DFT results

crystal  space group  theory  remark  result
W₃GaC₂  #194  PET-OMat-S (machine-learned potential)  without LO-TO splitting  highest-frequency Γ mode without LO–TO splitting 646 cm⁻¹
As₂STe₂  #166  SCAN  doubtful: it includes the strain energy of another functional's geometry  formation energy per atom -0.05 eV atom⁻¹